At the r2SCAN with HSE06 band edges level, a hydrogen interstitial (Hᵢ) in triclinic BiCuW₂O₈ in P-1 shows a 0–0 transition energy for hole capture starting from charge state 0 of 1.68 eV, a reorganization energy for hole capture by the q = 0 defect of 0.67 eV, a mean energy of the phonons coupled to hole capture by a centre of charge 0 of 66 meV, a classical hole capture barrier (q = 0) of 0.38 eV, a luminescence band maximum for radiative capture of a hole by the defect with charge 0 of 1.00 eV and a luminescence band width at 300 K for capture of a hole by the defect with charge 0 of 0.54 eV.
According to HSE06, a pair made of substitutional germanium on the silicon site and a hydrogen interstitial (Ge_Si–Hᵢ) in β-trisilicon tetranitride has a transition level ε(+/-) measured from the VBM of 3.02 eV and a transition level ε(+/-) measured down from the CBM of 2.76 eV.
According to r2SCAN+rVV10, the (11-20) rhombohedral CdGa₄Sb₄Se surface in R3m (top layer CdGa₄Sb₄Se, then CdGa₄Sb₄Se) has a surface energy per unit area of 0.6 J/m².
According to r2SCAN with HSE06 band edges, a phosphorus vacancy (V_P) in monoclinic Ca₃Al₂P₄ in C2/c (at (0.16, 0.09, 0.94), Wyckoff 8f, defect E_form minimized over allowed chemical potentials) has a formation energy in the -3 charge state with the Fermi level at the valence band maximum of 7.81 eV.